Simulation summary

RhScZnO4 [Imma, No. 74] by r²SCAN with spin–orbit coupling (remark: The undoped crystal's own electrons and holes change the coefficient by 10 μV/K or more up to 10¹⁸ per cm³ at 900 K, and the second set's often at heavier doping and lower temperature too. Those values hang on the gap, and on giving electrons and holes the same relaxation time. r2SCAN usually makes a gap too narrow. HSE06 gives these bands a gap of 2.66 eV) → intrinsic S at T = 600 K (DOS scattering model) -966 μV/K, intrinsic S at T = 900 K (DOS scattering model) -657 μV/K